[r²SCAN] Ti3Mo2 (R-3m), (0001) slab, film 13.7 angstroms in thickness: specific surface energy = 2.45 J m-2
[GGA-PBEsol] PrCd2, slab cut parallel to the (10-10) plane, ~9 Å thick: work function Φ = 4.22 eV
[r²SCAN] La2FeAlO6 (C2/m), Cd substituting for Fe, 1 in 4 (remark: not the ground state): computed HOMO-LUMO energy gap ΔE_HL = 0.471 eV
[PET-OMat-S (machine-learned potential)] Mg4Zr4Pd3AuIn4 (P-43m): E_form = -0.41 eV atom⁻¹
[TM] TiGaF6 (R-3), Co(Ti) center, 1/4 substitution (remark: doubtful: it includes the strain energy of another functional's geometry): substitution energy E_sub = 3.71 eV
[LAK] ScInGaN3 (C2/m), neutral H(i) center, 24-atom simulation cell, with respect to the elemental phases (remark: doubtful: it includes the strain energy of another functional's geometry): formation energy E_f = 2.40 eV
[r²SCAN] Ti2RuAl3 (P63/mmc): volume per atom = 15.4 Å^3/atom
[AM05] RuCu3Zn4 (P4/mmm), neutral Ru(Cu) center (site 3 of 3), 32-atom supercell: density of states N(E) averaged over approximately E_F ± 0.4 eV = 0.392 states/eV per atom